Computed values

Na3Tl(PO4)2 (space group C2/m) by DFT (r2SCAN) → distance between the nearest phosphorus and oxygen atoms 1.51 Å, distance between the nearest sodium and oxygen atoms 2.25 Å, distance between the nearest thallium and oxygen atoms 2.25 Å
hexagonal Hf₃O (space group P6₃22, No. 182) by DFT (r2SCAN) → electronic density of states N(E_F) with SO coupling 0.54 per eV per atom, cohesive energy with SOC 6.68 eV/atom
tetragonal Sr₂Fe₂OSe₂F₂ (space group I4/mmm, No. 139) by r2SCAN shifted to the HSE06 gap → photon energy hν at the 1 per micron onset of direct absorption 3.30 eV, calculated absorption threshold measured from the band-gap energy 0.28 eV, photon energy hν at the 10 per micron onset of direct absorption 3.37 eV, absorption coefficient at 589 nm from direct transitions 0.00 per μm, ideal solar cell efficiency for a 0.5 μm thick absorber with direct absorption only 2.0 %
rhombohedral Sn₂AsSe (space group R3̄m, No. 166) by r2SCAN+rVV10 → imaginary part of the interband dielectric function at 0.5 eV 11, imaginary part of the interband dielectric function at 0.75 eV 2.5, imaginary part of the interband dielectric function at 1 eV 1.0, imaginary part of the interband dielectric function at 1.25 eV 2.3, imaginary part of the interband dielectric function at 1.5 eV 17, imaginary part of the interband dielectric function at 2 eV 60
hexagonal In₂S₃ (space group P6₁, No. 169) by r2SCAN+rVV10 shifted to the HSE06 gap → calculated absorption threshold measured from the band-gap energy 0.14 eV, photon energy hν at the 10 per micron onset of direct absorption 3.72 eV, absorption coefficient at 589 nm from direct transitions 0.00 per μm, ideal solar cell efficiency for a 0.5 μm thick absorber with direct absorption only 6.6 %
rhombohedral K₄Er₃TmTe₈ (space group R3̄m, No. 166) by r2SCAN+rVV10 → electron effective mass m* 0.49 m₀
monoclinic ScZr₂ (space group C2/m, No. 12) by DFT (r2SCAN) → average Bader volume of Sc 15.3 Å3, average Bader volume of Zr 27.9 Å3
Pd6AuGa2 (space group Fmmm) by DFT (r2SCAN) → imaginary part of the interband dielectric function at 0.5 eV 48, imaginary part of the interband dielectric function at 0.75 eV 33, imaginary part of the interband dielectric function at 1 eV 30, imaginary part of the interband dielectric function at 1.25 eV 23, imaginary part of the interband dielectric function at 1.5 eV 19, imaginary part of the interband dielectric function at 2 eV 14
tetragonal Ta₈Al₇ (space group P4₂/mnm, No. 136) by DFT (r2SCAN) → 400–700 nm absorption cross section per volume of a sphere in water in the small-particle limit 12 μm²/μm³, 700–1350 nm absorption cross section per volume of a sphere in water in the small-particle limit 3.9 μm²/μm³
CdSnP14 (space group Pnma) by DFT (r2SCAN) → incompressibility 26 GPa
orthorhombic La₃Cu₂Al₂ (space group Immm, No. 71) by DFT (r2SCAN) → bare plasma frequency ω_pl 2.65 eV, root mean square (RMS) electron velocity on the Fermi surface 3.12 ×10⁵ m/s, ρ_0λ product 23.2 ×10⁻¹⁶ Ω m², ω_p,min 2.07 eV, maximum plasma frequency 2.97 eV, ρ × λ (best axis) 18.8 ×10⁻¹⁶ Ω m²
CaScRuO6 (space group P-31c) by DFT (r2SCAN) → site-projected magnetic moment of Ru 0.61 μ_B